Computed values

Calculations on antiperovskite tetracobalt nitride ((001)-plane biaxial strain: +1.5%) with SevenNet-l3i5 (machine-learned potential) yield a strain energy E_s of 3.168 meV per atom and a mean in-plane stress σ_∥ (positive = tensile) of 3.353 GPa.
With optPBE-vdW, we obtain for Ba3SrCu4O8 (space group Cm) (+3% biaxial strain in the (010) plane) (remark: doubtful) a strain energy E_s of 13.41 meV per atom.
Calculations on 4H-germanium (uniaxially strained by +3% along [0001], zero transverse strain) with DFT-LDA yield a strain energy E_s of 9.319 meV per atom and an applied uniaxial stress (σ > 0 for tension) of 4.312 GPa.
Calculations on MnPdN2 (space group I-42d) (-3.6% uniaxial strain along [100], other dimensions held) with PET-MAD-S 1.6 (machine-learned potential) yield a strain energy E_s of 7.810 meV per atom and an applied uniaxial stress (σ > 0 for tension) of -7.432 GPa.
Calculations on beta-indium(II) selenide (space group P6_3/mmc) (+1% strain applied along the [0001] axis) with rVV10 yield a strain energy E_s of 0.273 meV per atom and an applied uniaxial stress (σ > 0 for tension) of 0.277 GPa.
Calculations on Cd3Be2Se4Te (space group R3m) (+2% uniaxial strain along [0001]) with GGA-PBEsol yield a strain energy E_s of 2.654 meV per atom and an applied uniaxial stress (σ > 0 for tension) of 1.727 GPa.
Calculations on BaAl2O4 (space group P6322) (+2.4% uniaxial strain along [0001]) with r2SCAN meta-GGA yield a strain energy E_s of 4.945 meV per atom and an applied uniaxial stress (σ > 0 for tension) of 4.732 GPa.
With vdW-DF-C09, we obtain for L12 Pd3Sn (space group Pm-3m) (-2% biaxial strain in the (001) plane) a strain energy E_s of 8.893 meV per atom and a mean in-plane stress σ_∥ (positive = tensile) of -4.705 GPa.
Calculations on Ru4Cu (space group Immm) (+2.4% biaxial strain in the (001) plane, other dimensions held) with PET-OMat-S (machine-learned potential) yield a strain energy E_s of 27.68 meV per atom and a mean in-plane stress σ_∥ (positive = tensile) of 12.91 GPa.
Calculations on Sr2Zn3Al (space group P-6m2) ((11-20)-plane biaxial strain: +1%) with GGA-PBEsol (remark: doubtful) yield a strain energy E_s of 1.068 meV per atom.
Calculations on Mo2FeB2 (molybdenum iron boride) (space group P4/mbm) ((110)-plane biaxial strain: +0.8%) with SevenNet-l3i5 (machine-learned potential) yield a strain energy E_s of 2.054 meV per atom and a mean in-plane stress σ_∥ (positive = tensile) of 3.855 GPa.
Calculations on 413 MAX phase Ti4AlN3 (+3% (10-10) biaxial strain, out-of-plane dimension fixed) with HSE12s yield a strain energy E_s of 30.71 meV per atom and a mean in-plane stress σ_∥ (positive = tensile) of 14.38 GPa.
Calculations on AgCuAu3Sn3 (space group P3m1) (+3% (10-10) biaxial strain, out-of-plane dimension fixed) with PET-OMat-S (machine-learned potential) yield a strain energy E_s of 18.78 meV per atom and a mean in-plane stress σ_∥ (positive = tensile) of 4.240 GPa.
With PET-MAD-S 1.6 (machine-learned potential), we obtain for SrCu2O3 (space group Pmmn) ((010)-plane biaxial strain: +0.8%) a strain energy E_s of 0.857 meV per atom and a mean in-plane stress σ_∥ (positive = tensile) of 1.302 GPa.
With CHGNet 0.3.0 (machine-learned potential), we obtain for keatite (silicon(IV) oxide) (space group P4_32_12) (-1.5% strain applied along the [001] axis) a strain energy E_s of 0.253 meV per atom and an applied uniaxial stress (σ > 0 for tension) of -0.288 GPa.
With r2SCAN meta-GGA, we obtain for BC8 elemental silicon (+2.4% strain applied along the [001] axis) a strain energy E_s of 5.844 meV per atom and an applied uniaxial stress (σ > 0 for tension) of 4.293 GPa.
Calculations on Pd2CuGa (space group P4/mmm) (+1.6% biaxial strain in the (001) plane) with PET-OMat-S (machine-learned potential) yield a strain energy E_s of 2.925 meV per atom and a mean in-plane stress σ_∥ (positive = tensile) of 1.939 GPa.
Calculations on ScHfTaO6 (space group P-31c) (-2.25% (0001) biaxial strain, out-of-plane dimension fixed) with PET-OMat-S (machine-learned potential) yield a strain energy E_s of 19.77 meV per atom and a mean in-plane stress σ_∥ (positive = tensile) of -11.94 GPa.
With r2SCAN meta-GGA, we obtain for Rb2K2AgAuP2 (space group Pm) ((010)-plane biaxial strain: -0.75%) a strain energy E_s of 0.535 meV per atom and a mean in-plane stress σ_∥ (positive = tensile) of -0.372 GPa.
With GGA-PBEsol, we obtain for stannite copper cadmium tin selenide (space group I-42m) (uniaxially strained by -3% along [100], zero transverse strain) a strain energy E_s of 5.883 meV per atom and an applied uniaxial stress (σ > 0 for tension) of -2.500 GPa.
With GGA-PBEsol, we obtain for a sheet of SnS2 (+3% biaxial strain in its plane) a strain energy E_s of 18.07 meV per atom and an avg. in-plane σ_2D (tension > 0) of 2.374 N/m.
With PET-MAD-S 1.6+D3(BJ) (machine-learned potential), we obtain for ZrSnS4 (space group P-4m2) (-3% strain applied along the [001] axis) a strain energy E_s of 3.338 meV per atom and an applied uniaxial stress (σ > 0 for tension) of -1.487 GPa.
Calculations on ZnCdHg3S2Te3 (space group Pm) (-1% biaxial strain in the (001) plane) with SOGGA yield a strain energy E_s of 1.606 meV per atom and a mean in-plane stress σ_∥ (positive = tensile) of -0.836 GPa.
With GGA-PBEsol, we obtain for calcite-type indium(III) borate (space group R-3c) (+1% strain applied along the [1-100] axis) a strain energy E_s of 0.636 meV per atom and an applied uniaxial stress (σ > 0 for tension) of 2.161 GPa.